Relaxed structures from a DFT study of a free-standing (111) film of 5 cation layers cut from polar orthorhombic (Pca21) HfO2; polar axis c, with 4 × (O added as a peroxide) on each face per 45 Å² cell

They can include metastable forms, forms that only their symmetry keeps from distorting, and reference structures, such as a clean host or a free molecule. Many lattices were held, and may come from another functional. Learned potentials proposed many of the starting structures, and made any amorphous part.

A film (20 Hf and 48 O atoms), relaxed in r2SCAN+rVV10:
68
Lattice="7.1084 0 0 3.5377 6.319 0 0 0 29.2" pbc="T T F"
O 2.95 3.042 7.006
O 9.521 6.152 7.119
O 5.45 5.176 7.231
O 7.32 2.909 7.421
O 8.085 5.9 7.361
O 1.233 0.103 7.623
O 3.897 2.657 8.073
Hf 3.568 4.788 8.343
Hf 1.874 1.892 8.55
Hf 5.17 1.051 8.7
O 6.855 2.394 8.738
Hf 6.953 4.594 8.788
O 3.321 0.3 9.319
O 8.979 3.855 9.28
O 5.076 4.496 9.633
O 9.978 6.249 9.739
O 4.724 1.977 10.531
O 1.568 1.549 10.565
O 7.157 4.537 10.906
Hf 3.425 0.492 11.484
Hf 5.307 3.663 11.583
Hf 7.102 0.234 11.727
Hf 8.748 3.389 11.662
O 3.34 4.437 11.666
O 6.894 2.255 12.259
O 5.383 5.759 12.278
O 5.136 0.052 12.397
O 2.89 2.03 12.709
O 8.183 4.003 13.532
O 5.088 3.487 13.613
O 7.156 0.2 13.888
Hf 6.973 2.443 14.418
O 3.349 0.095 14.49
Hf 8.855 5.684 14.528
Hf 5.186 5.352 14.631
Hf 3.512 2.222 14.706
O 5.365 1.419 15.19
O 3.288 4.252 15.234
O 1.558 1.997 15.362
O 6.438 4.009 15.676
O 4.669 5.963 16.521
O 8.625 5.553 16.583
O 3.588 2.118 16.864
Hf 3.391 4.451 17.345
O 6.841 2.041 17.458
Hf 1.72 1.355 17.571
Hf 7.049 4.197 17.643
Hf 5.141 1.015 17.658
O 8.89 3.418 17.92
O 5.054 3.875 18.344
O 6.775 6.164 18.31
O 10.037 5.982 18.712
O 1.38 1.386 19.608
O 4.562 1.517 19.573
O 7.201 3.973 19.765
O 3.114 4.12 20.343
Hf 5.216 3.339 20.374
Hf 7.116 6.144 20.457
Hf 0.106 0.012 20.621
O 5.302 5.321 20.858
Hf 8.553 2.902 21.128
O 6.354 1.884 21.257
O 8.889 6.095 21.61
O 3.478 3.591 21.696
O 2.752 1.164 21.821
O 8.101 4.904 21.921
O 6.671 3.01 22.138
O 1.345 1.104 22.194

A film (20 Hf and 48 O atoms), relaxed in r2SCAN+rVV10:
68
Lattice="7.1084 0 0 3.5377 6.319 0 0 0 29.4" pbc="T T F"
O 4.885 0.479 7.011
O 2.976 3.027 7.251
O 5.38 5.215 7.435
O 7.316 2.925 7.638
O 1.064 0.113 7.798
O 8.658 5.562 7.8
O 3.903 2.702 8.353
Hf 3.538 4.775 8.589
Hf 1.886 1.871 8.745
Hf 5.183 1.079 8.922
O 6.875 2.392 8.957
Hf 6.957 4.6 8.981
O 3.321 0.3 9.405
O 8.978 3.797 9.552
O 5.076 4.504 9.843
O 10.023 6.276 9.952
O 4.659 1.998 10.743
O 1.598 1.501 10.767
O 7.163 4.569 11.091
Hf 3.424 0.489 11.677
Hf 8.755 3.371 11.84
Hf 5.31 3.669 11.788
Hf 7.118 0.229 11.938
O 3.338 4.44 11.883
O 6.896 2.262 12.426
O 5.395 5.745 12.498
O 5.138 0.078 12.598
O 2.868 2.015 12.916
O 8.173 4.011 13.711
O 5.087 3.473 13.811
O 7.163 0.211 14.091
Hf 6.978 2.444 14.608
O 3.351 0.096 14.703
Hf 8.856 5.684 14.721
Hf 5.19 5.347 14.83
Hf 3.514 2.219 14.905
O 5.371 1.419 15.391
O 3.29 4.254 15.424
O 1.557 2.011 15.563
O 6.439 4.004 15.871
O 4.67 5.966 16.715
O 8.628 5.551 16.776
O 3.591 2.122 17.06
Hf 3.392 4.453 17.539
O 6.843 2.043 17.662
Hf 1.722 1.358 17.768
Hf 7.052 4.197 17.839
Hf 5.144 1.015 17.85
O 8.894 3.419 18.12
O 5.055 3.88 18.539
O 6.778 6.165 18.502
O 10.038 5.983 18.907
O 1.386 1.385 19.805
O 4.562 1.52 19.766
O 7.203 3.976 19.96
O 3.115 4.122 20.538
Hf 5.217 3.34 20.567
Hf 7.116 6.148 20.651
Hf 0.107 0.013 20.816
O 5.304 5.322 21.055
Hf 8.554 2.904 21.323
O 6.359 1.886 21.448
O 8.889 6.098 21.803
O 3.479 3.591 21.891
O 2.753 1.164 22.02
O 8.101 4.907 22.115
O 6.672 3.011 22.333
O 1.346 1.106 22.389

A film (20 Hf and 48 O atoms), relaxed in r2SCAN+rVV10:
68
Lattice="7.1084 0 0 3.5377 6.319 0 0 0 29.8" pbc="T T F"
O 4.309 2.865 6.997
O 6.165 5.307 7.144
O 8.621 4.786 7.165
O 4.913 5.945 7.557
O 9.173 6.07 7.683
O 3.199 2.36 7.822
Hf 3.374 4.514 8.206
O 6.992 2.315 8.353
Hf 1.592 1.336 8.825
Hf 5.029 1.718 8.805
Hf 7.103 4.476 8.79
O 5.125 3.857 9.299
O 3.394 0.22 9.396
O 9.016 3.716 9.52
O 3.749 6.119 9.59
O 6.129 0.454 10.132
O 4.451 2.044 10.744
O 1.542 1.457 10.818
O 7.066 4.491 10.969
Hf 3.435 0.408 11.58
Hf 5.284 3.656 11.734
Hf 8.746 3.361 11.761
O 3.33 4.464 11.754
Hf 7.118 0.226 11.981
O 6.833 2.262 12.399
O 5.404 5.696 12.446
O 5.101 0.036 12.576
O 2.837 1.999 12.861
O 8.141 3.992 13.653
O 5.066 3.473 13.75
O 7.155 0.202 14.062
Hf 6.941 2.454 14.588
O 3.305 0.075 14.697
Hf 8.818 5.664 14.672
Hf 3.49 2.204 14.81
Hf 5.163 5.316 14.807
O 5.322 1.405 15.275
O 3.243 4.224 15.339
O 1.538 1.966 15.521
O 6.402 3.993 15.87
O 8.636 5.537 16.706
O 4.598 5.905 16.688
O 3.605 2.197 17.031
Hf 3.319 4.382 17.474
Hf 1.697 1.36 17.603
O 6.754 2.004 17.578
Hf 5.083 0.933 17.836
Hf 6.933 4.238 17.89
O 8.769 3.408 18.046
O 6.745 6.264 18.359
O 4.952 3.875 18.643
O 9.872 5.833 18.864
O 1.033 0.948 19.568
O 4.929 1.354 19.945
O 7.117 3.886 19.97
O 2.105 1.824 20.063
Hf 5.208 3.338 20.628
Hf 10.172 6.299 20.794
O 3.364 4.232 20.901
Hf 3.329 0.591 21.287
Hf 8.547 3.504 21.348
O 5.748 5.183 21.588
O 6.747 2.043 21.654
O 8.449 5.594 21.69
O 4.848 6.274 21.996
O 4.299 2.152 22.29
O 2.833 2.171 22.54
O 7.353 2.757 22.803
